* ordered Hf0.5Zr0.5O2 (Pc), C-Si pair (CO–SiHf), polar orthorhombic phase, Hf and Zr in alternate (001) planes, charge +1, spin 1/2, on the O site with 2 Hf and 1 Zr at a mean 2.11 Å, about C1 symmetry, nucleus: O with 1 C at 1.44 Å, 1 Hf at 2.13 Å and 2 Zr at 2.26 to 2.87 Å, 1.44 Å from the atom with the most spin: HSE06 p contribution to the site's PAW-sphere spin magnetisation 0.049 electrons